r2SCAN-L gives V2Nb2B3 (C2/m) a volume of 12.3 Å³/atom.

r2SCAN+D4+SOC predicts that HgNa2K2As2 (R-3m) has a volume of 32.9 Å³/atom.